Simulation summary

r2SCAN run on Tl₂TeCl₄I₂ (space group I4/m) finished: direction-averaged hole mass mh (harmonic mean) = 1.264 m₀, GH = 6.46 GPa, modulus of elasticity (Hill average) = 16.75 GPa, single-crystal elastic constant C11 = 22.23 GPa, single-crystal elastic constant C12 = 5.22 GPa
PBEsol run on Ni₃PdTi₂HfP₄ (space group Pm), under an applied pressure of 4 GPa finished: volume per atom = 13.6 Å^3/atom